* α′-Ag3In (space group Pm-3m, no. 221), +0.5% axial strain in the [111] direction: HISS DOS within ~0.2 eV of E_F 0.234 states/eV per atom, average electron speed at the Fermi level 14.91 10⁵ m/s